compound  symmetry  case  method  transition level above valence band (+1/-1) [eV]  transition level below conduction band (+1/-1) [eV]
Bi25GaO39  P1  Sn on Bi's site, site 1a at 0.25 0.07 0.58  r²SCAN with HSE06 band edges  1.75  1.67